Calculated properties

With MS-PBEl, we obtain for Bi at the Ni position (Bi_Ni) in NiRh2S4 (I41/amd) (site fraction 1/4) (remark: doubtful: it includes the strain energy of another functional's geometry) a substitutional energy of 1.5 eV.
Calculations on Ta5WSn2 (P-4m2) with MACE-MPA-0 (machine-learned potential) yield an E_f of 0.0 eV atom⁻¹.
Calculations on the (001) CaIr4Si2 surface (P42/mnm) (t_film = 5.7 Å) with DFT (r2SCAN) yield a calculated band-gap energy of 0.0 eV.
With rev-vdW-DF2, we obtain for CoPd2Se4 (C2/m) a DOS within ~0.4 eV of EF of 0.633 states/eV per atom.
Calculations on Co at the Cu position (Co_Cu) in copper(I) tetracyanoborate (P-43m) (site fraction 1/4) with PBEsol+U yield a total spin moment per cell of 2 μ_B and a max. atomic spin moment ms of 2.161 μ_B.
Calculations on vanadium at the Ge position in α-PbO2-type germanium dioxide (site fraction 1/8) with vdW-DF2 yield a substitutional energy of -3.0 eV.
Calculations on Ti2In3 (P4/m) with DFT-PBEsol yield an elastic stiffness constant C33 of 148.2 GPa, an elastic stiffness constant C44 of 72.40 GPa, a ν_VRH of 0.265, a longitudinal acoustic velocity (polycrystalline average) of 4.755 km s⁻¹, a transverse acoustic velocity vT in polycrystalline form of 2.689 km s⁻¹ and a Debye temperature ΘD from the average sound velocity of 332.3 K.
Calculations on a neutral interstitial O atom (O_i) in Cd2Zn2SeTe3 (Pm) (32 atoms per supercell) with hybrid DFT (HSE06) yield a calculated widest band gap in the vicinity of the Fermi level of 1.745 eV and a calculated E_LUMO − E_HOMO of 1.745 eV.
With hybrid DFT (HSE06), we obtain for a neutral Pt vacancy (V_Pt) (site 2 of 3) in La2Pt4InSi3 (P-4m2) (30-atom supercell, elemental reference states) (remark: doubtful: it includes the strain energy of another functional's geometry) an energy of formation of 2.1 eV.
Calculations on Cu at the Ge position (Cu_Ge) in BaGa2Ge2 (P-3m1) (8.33% Cu doping) with DFT (r2SCAN) yield a DOS within ~0.4 eV of EF of 0.251 states/eV per atom.
With DFT-PBEsol, we obtain for the (100) Zr2PtGa2 surface (P4/mbm) (t_film = 6.5 Å) a surface energy per unit area of 2.1 J m⁻².
With DFT (r2SCAN), we obtain for a neutral Ti vacancy (V_Ti) (next to 2 C and 4 N) in Ti2NbC2N (I4mm) (30 atoms per supercell) a DOS within ~0.4 eV of EF of 0.263 states/eV per atom.
With SOGGA, we obtain for Pd3In2Sb (Cmcm) (remark: doubtful: it includes the strain energy of another functional's geometry) an E_f of -0.5 eV atom⁻¹.
Calculations on the (110) Pb2Ti3O8 surface (C2/m) (t_film = 5.3 Å) with HISS yield a conduction band minimum below the vacuum level of 2.2 eV.
Calculations on BaCa3La2Nb2O12 (Pm) with DFT (r2SCAN) yield a harmonic average of the effective mass of holes over crystal directions of 4.954 m_0.
With DFT (r2SCAN), we obtain for Hg substituting for Ga in CaZn3Ga (I4mm) (1 in 5) a substitutional energy of 0.4 eV.
Calculations on Pb at the Al position (Pb_Al) in ZnGa8Al2 (Cmmm) (site fraction 1/6) with BEEF-vdW (remark: doubtful: it includes the strain energy of another functional's geometry) yield a substitutional energy of 0.1 eV.
With PET-OMat-S (machine-learned potential), we obtain for the (010) surface of monoclinic ScOF (P21/c) (7.7 Å film) a surface energy per unit area of 1.8 J m⁻².
With DFT-PBEsol, we obtain for a neutral Sn vacancy (V_Sn) (4-fold site) in Sn2GeSi3N8 (R3m) (28-atom supercell, elemental reference states) (remark: doubtful) an energy of formation of 7.2 eV.
Calculations on the (111) BaSr surface (Fd-3m) (t_film = 11.0 Å) with DFT (r2SCAN) yield a DOS within ~0.2 eV of EF of 1.627 states/eV per atom.
With PET-OMat-S (machine-learned potential), we obtain for a neutral Ga vacancy (V_Ga) (next to 1 As, 1 Ga and 2 P) in Ga2PAs (P21/m) (32-atom supercell, elemental reference states) an energy of formation of 2.2 eV.
Calculations on K6Na6Pt6SbTe11 (Cm) with hybrid DFT (HSE06) yield a calculated widest band gap in the vicinity of the Fermi level of 0.752 eV, a calculated E_LUMO − E_HOMO of 0.752 eV and a max. atomic spin moment ms of 0.268 μ_B.
With PET-MAD-S 1.6 (machine-learned potential), we obtain for Pt at the Zr position (Pt_Zr) (4-fold site) in Zr3GeO8 (I-42m) (site fraction 1/12) a substitutional energy of 10.9 eV.
Calculations on Hf5Ga (Cmmm) with DFT (r2SCAN) yield an E_f of -0.1 eV atom⁻¹.